(2×1)-reconstructed Si(100) carrying one H on every dimer atom, etch step (*Si)2(*SiH)SiH + HF(g) → (*Si)2(*SiH)SiF + H2(g) (HF replacing H), 1.18 nm^2 surface supercell
functional: r2SCAN+rVV10
remark: not checked against measurements
initial-state adsorption energy E_ads (negative values indicate binding): -0.23 eV
net reaction energy including product desorption, relative to the separated reactants: -1.02 eV
ΔE from separated reactants to adsorbed products, prior to desorption: -1.07 eV
desorption energy of the gaseous reaction product: 0.04 eV

α-cristobalite SiO2(101) with 4.9 single silanols per nm², reaction O-MoCl4* + BH3 → O-MoHCl3* + BH2Cl (ligand swap with a co-reactant; following O-H* + MoCl5 → O-MoCl4* + HCl; the grafted Mo is bonded to one O of the surface), 1.63 nm² cell
functional: HSE06-D3(BJ)//r2SCAN+rVV10 with a CCSD(T) cluster correction
remark: not checked against measurements
binding energy before reaction (negative if bound): -0.93 eV
overall reaction energy, from separated reactants to separated products: -0.19 eV
energy of the adsorbed products relative to the separated reactants, before desorption: -0.89 eV
energy cost of desorbing the gaseous product from the surface: 0.70 eV